At the DD-r2SCAN level, the Hᵢ–V(C) pair in 4H-silicon carbide (on the quasi-cubic site of C, net spin 1 μB at charge +2 and 0 μB at charge +1, in a metastable form at charge +2) (remark: one charge is never the lowest (negative U)) shows a trap level E_t − E_v (+2/+1) of 0.87 eV and a trap depth E_c − E_t (+2/+1) of 2.63 eV. At the r2SCAN level, a pair made of a vanadium interstitial and Au at a substitutional site in diamond cubic silicon (net spin 2 μB at charge +2 and 1 μB at charge +1) (remark: may be a broken-symmetry spin state; one charge would lose its carrier to a band; this method missed its lab check) shows a trap level E_t − E_v (+2/+1) of -0.07 eV and a trap depth E_c − E_t (+2/+1) of 0.85 eV. At the G₀W₀@r2SCAN + r2SCAN relaxation energies level, Pt(Y) in YAl₃N₄ [#8] (an ordered alloy) (remark: spin-orbit coupling matters here, and is left out; less sure for a partly filled d or f shell; a charge may not be stable; an unsure finite-size correction; the carriers may be the host's own; the host's gap may be too narrow; not converged with the cell's size; not checked against measurements) shows a trap level E_t − E_v (+3/+2) of -0.12 eV. At the HSE06 level, the V(N)–Si(Al) pair in w-aluminum nitride (net spin 1 μB at charge -1 and 0 μB at charge -2, in a metastable form at charge -2) (remark: one charge is never the lowest (negative U)) shows a trap level E_t − E_v (-1/-2) of 5.33 eV and a trap depth E_c − E_t (-1/-2) of 0.26 eV. According to HSE06, the Fᵢ–C(Si) pair in alpha-quartz silicon dioxide (net spin 0 μB at charge +1 and 1 μB at charge 0) (remark: the same atoms are lower as another defect; it has rearranged away from the named sites) has a trap level E_t − E_v (+1/0) of 3.07 eV and a trap depth E_c − E_t (+1/0) of 4.75 eV. At the HISS level, S on N's site next to a vacancy of N in wurtzite GaN [P63mc] (net spin 1 μB at charge +1 and 0 μB at charge 0) (remark: this method missed its lab check) shows a trap level E_t − E_v (+1/0) of 2.96 eV and a trap depth E_c − E_t (+1/0) of 1.10 eV. At the DD-r2SCAN level, Au(Zr) in monoclinic zirconium dioxide [#14] (net spin 0 μB at charge +1 and 1 μB at charge 0) (remark: one charge is never the lowest (negative U)) shows a trap level E_t − E_v (+1/0) of 1.82 eV and a trap depth E_c − E_t (+1/0) of 4.19 eV. According to HSE06, Ge on Si's site next to P on Si's site in β-Si3N4 [P63/m] (net spin 0 μB at charge -1 and 1 μB at charge -2, in a metastable form at charge -2) (remark: it has rearranged away from the named sites; one charge is never the lowest (negative U)) has a trap level E_t − E_v (-1/-2) of 5.43 eV and a trap depth E_c − E_t (-1/-2) of 0.34 eV. According to r2SCAN, the Hᵢ–V(O) pair in monoclinic hafnia (on the O site with 3 Hf neighbours at a mean 2.08 Å, net spin 0 μB at charge +1 and 1 μB at charge 0) (remark: one charge is never the lowest (negative U); this method missed its lab check) has a trap level E_t − E_v (+1/0) of 4.44 eV and a trap depth E_c − E_t (+1/0) of 0.14 eV. According to HSE06, Hg on In's site in bixbyite In2O3 [Ia-3] (on the In site with 6 O neighbours at a mean 2.19 Å, net spin 1 μB at charge 0 and 0 μB at charge -1) has a trap level E_t − E_v (0/-1) of 1.54 eV and a trap depth E_c − E_t (0/-1) of 1.06 eV. At the DD-r2SCAN level, Al on La's site next to Ge on La's site in hexagonal La2O3 [P-3m1] (in its lowest form at each charge) (remark: its two charges lie on unlike sites or axes; not checked against measurements) shows a trap level E_t − E_v (-1/-3) of 5.01 eV. At the HISS level, W on In's site in zinc-blende InP [F-43m] (net spin 2 μB at charge +1 and 1 μB at charge 0) (remark: this method missed its lab check) shows a trap level E_t − E_v (+1/0) of 1.38 eV and a trap depth E_c − E_t (+1/0) of 0.34 eV. At the DD-r2SCAN level, the Oᵢ–Zr(Y) pair in cubic yttria (in its lowest form at each charge) (remark: not checked against measurements) shows a trap level E_t − E_v (-1/-2) of 6.35 eV, a linear pressure coefficient of ε(-1/-2) − E_VBM of 23 meV/GPa and a pressure coefficient of E_C − ε(-1/-2) of 6 meV/GPa. According to DD-RSH-CAM, interstitial Ag in ZrSiO4 [I41/amd] (remark: a lower state may be missing; the carriers may be the host's own; less sure for a partly filled d or f shell; a charge may not be stable; this method missed its lab check) has a trap level E_t − E_v (+1/0) of 6.40 eV, a trap depth E_c − E_t (+1/0) of 1.60 eV, a trap level E_t − E_v (0/-1) of 6.62 eV and a trap depth E_c − E_t (0/-1) of 1.37 eV. According to HSE06, W(Zn) in ordered Mg₀.₅Zn₀.₅Se [#115] (an ordered alloy) (remark: spin-orbit coupling matters here, and is left out; less sure for a partly filled d or f shell; the host's gap may be too narrow) has a trap level E_t − E_v (+2/+1) of 1.32 eV, a trap depth E_c − E_t (+2/+1) of 1.62 eV, a trap level E_t − E_v (+1/0) of 2.07 eV, a trap depth E_c − E_t (+1/0) of 0.87 eV, a trap level E_t − E_v (0/-1) of 2.79 eV and a trap depth E_c − E_t (0/-1) of 0.15 eV. At the HSE06 level, P(Al) in normal spinel magnesium aluminum oxide (remark: the host's gap may be too narrow) shows a trap level E_t − E_v (+2/0) of 4.68 eV and a trap depth E_c − E_t (+2/0) of 2.51 eV.